{"formula": "CaNi₄Sn₂Sr", "sg": "P6̄m2, hexagonal", "xc": "r²SCAN", "incompressibility [GPa]": 69}
{"formula": "Br₂ClNbO", "sg": "C2, monoclinic", "xc": "r²SCAN+rVV10", "incompressibility [GPa]": 19}
{"formula": "Pt₂RuV", "sg": "P4/mmm, tetragonal", "xc": "r²SCAN", "incompressibility [GPa]": 266}
{"formula": "Mn2Ti3V(PO4)6", "sg": "P1", "xc": "r²SCAN+U", "incompressibility [GPa]": 137}
{"formula": "NbP₁₂Ru₂", "sg": "C2/c, monoclinic", "xc": "r²SCAN", "incompressibility [GPa]": 144}
{"formula": "PdSbV₆", "sg": "Pm3̄, cubic", "xc": "r²SCAN", "incompressibility [GPa]": 134}
{"formula": "Y4Mg5In", "sg": "C2/m", "xc": "r²SCAN", "incompressibility [GPa]": 46}
{"formula": "In₃Ni₂RhY₃", "sg": "P6̄2m, hexagonal", "xc": "r²SCAN", "incompressibility [GPa]": 96}
{"formula": "WRh6Sb", "sg": "P4/mmm", "xc": "r²SCAN", "incompressibility [GPa]": 255}
{"formula": "NbSe₆Ta₂", "sg": "C2/m, monoclinic", "xc": "r²SCAN+rVV10", "incompressibility [GPa]": 42}
{"formula": "C₂N₂OSc₆", "sg": "C2/m, monoclinic", "xc": "r²SCAN", "incompressibility [GPa]": 154}
{"formula": "B₄GaTi₃", "sg": "Pmmm, orthorhombic", "xc": "r²SCAN", "incompressibility [GPa]": 205}
{"formula": "ScMgAu4Al2", "sg": "R-3m", "xc": "r²SCAN", "incompressibility [GPa]": 119}
{"formula": "γ-silver iodide", "xc": "r²SCAN+rVV10", "incompressibility [GPa]": 32, "lab value": "bulk modulus 24.3 GPa (cubic ZnS type, mean cation polyhedral modulus, equals crystal's by symmetry)"}
{"formula": "As₂GeSeY₄", "sg": "P2/m, monoclinic", "xc": "r²SCAN", "incompressibility [GPa]": 77}
{"formula": "C₉H₅BrO₂", "sg": "P2₁, monoclinic", "xc": "r²SCAN+rVV10", "incompressibility [GPa]": 14}